## Ag₂AuS₄Sb in Pmn2₁, No. 31
r²SCAN results
elastic constant (C44): 10.7 GPa
elastic constant (C55): 2.8 GPa
elastic constant (C66): 6.2 GPa